Calculations on orthorhombic LiCrZrS4 in Imma, no. 74 with r2SCAN yield a calculated band gap of 1.39 eV.

Calculations on monoclinic LiMn3Cl8 in C2/m, no. 12 with r²SCAN+U+rVV10 yield a calculated band gap of 0.00 eV.

Calculations on tetragonal Ba2Pd3InSb4 in P-4m2, no. 115 with r²SCAN+rVV10 yield a calculated band gap of 0.00 eV.

With HSE06, we obtain for trigonal SrNdIO6 in P-31c, no. 163 (remark: 4f levels left out) a calculated band gap of 4.50 eV.

With HSE06, we obtain for triclinic C9H13Ga in P-1, no. 2 a calculated band gap of 4.45 eV.

With r²SCAN+rVV10, we obtain for monoclinic C17H10Br2F2N6 in P21/m, no. 11 a calculated band gap of 2.76 eV.

Calculations on orthorhombic Ba3As4P in Pnma, no. 62 with HSE06 yield a calculated band gap of 0.00 eV.

With HSE06, we obtain for Y2CdS4 thiospinel a calculated band gap of 2.10 eV.

Calculations on SrNp4O12 in C2/m with HSE06 yield a calculated band gap of 2.01 eV.

With r2SCAN, we obtain for orthorhombic Sc6MnPd5 in Immm, no. 71 a calculated band gap of 0.00 eV.

With HSE06, we obtain for monoclinic KCa2MnCl8 in P2/m, no. 10 a calculated band gap of 2.10 eV.

Calculations on AgCrO4 in Cmcm with HSE06 yield a calculated band gap of 1.19 eV.

With r²SCAN+rVV10, we obtain for monoclinic K2Nd2PaSe6 in C2/m, no. 12 (remark: 4f levels left out) a calculated band gap of 0.68 eV.

Calculations on ZnCrSnSe4 in Imma with HSE06 yield a calculated band gap of 0.00 eV.

With HSE06, we obtain for hexagonal Ba3Sr3As4P2 in P-62m, no. 189 a calculated band gap of 0.71 eV.

Calculations on tetragonal Cs2UIBr5 in I4mm, no. 107 with HSE06 yield a calculated band gap of 2.93 eV.

With HSE06, we obtain for rhombohedral MgTiN2 in R-3m, no. 166 a calculated band gap of 1.29 eV.

With GW (G0W0@HSE06), we obtain for monoclinic CoB2O4 in C2/c, no. 15 a calculated band gap of 5.09 eV.

With HSE06, we obtain for FrIrCl6 in R-3m a calculated band gap of 0.51 eV.

Calculations on CdMoO2(PO4) in P21/c with HSE06 yield a calculated band gap of 3.13 eV.

With HSE06, we obtain for orthorhombic CsKSnO3 in Cmcm, no. 63 a calculated band gap of 3.81 eV.

With HSE06, we obtain for monoclinic Tl2SmHoS4 in P2/m, no. 10 (remark: 4f levels left out) a calculated band gap of 2.05 eV.

Calculations on orthorhombic BaMo6O10 in Pnma, no. 62 with HSE06 yield a calculated band gap of 0.81 eV.

With r²SCAN+rVV10, we obtain for orthorhombic BaCuSn2Se4 in Cmcm, no. 63 a calculated band gap of 0.00 eV.